First-principles data

| formula | symmetry | method | calculated bandgap [eV] |
|---|---|---|---|
| In₂Te₂S | R3m, rhombohedral | hybrid DFT (HSE06) | 1.34 |